Simulation summary

Calculations on the neutral potassium vacancy (V_K) (site 1 of 2) in NaK2SbCl6 (space group R3, no. 146) (relative to the pure elements, supercell of 30 atoms) with DFT-PBEsol yield a formation energy of 4.14 eV.